Simulation summary

| Compound | Symmetry | Method | Bulk modulus K [GPa] |
|---|---|---|---|
| Cu3In2CmO6 | C2/m | r²SCAN+U | 128 |